Calculated properties

formula; space group; case; theory; remark; V/N [Å3/atom]
MnCoZn4; P4/mmm; -3% uniaxial strain along [100]; DFT (r2SCAN); doubtful; 13.5